Calculated properties

compound & symmetry & case & method & result & expt. \\
\hline
Tm3Pd4Zn4 & Immm & - & DFT-PBE & bulk modulus 96 GPa & - \\
RbCoGe2O6 & R3 & - & r2SCAN+rVV10 & shear modulus 41 GPa; Young's modulus 104 GPa & - \\
CsCuCl2 & P3221 & - & r2SCAN+rVV10 & energy of formation -1.47 eV per atom & - \\
(100) La3Ga surface & Pm-3m & alternate slab termination & DFT (r2SCAN) & surface energy 0.79 J/m² & - \\
MgAl2S4 & Pmn21 & - & DFT (r2SCAN) & density 2.22 g/cm³; cohesive energy 4.34 eV/atom & - \\
FrCuF3 & C2/c & - & DFT (r2SCAN) & volume 19.0 Å³ per atom & - \\
Mg2ZnBeS4 & I-4 & - & DFT (r2SCAN) & density 2.66 g/cm³; energy above competing phases 48 meV/atom; cohesive energy 3.91 eV/atom & - \\
wurtzite ZnO & P63mc & - & DFT (r2SCAN) & net moment 0.00 μB per atom & ZnO (P63mc): saturation moment per atom 0.0045 μB (298 K, defect-induced, 480 nm sputtered oxygen-tuned film; thicker films diamagnetic, SQUID magnetometry) \\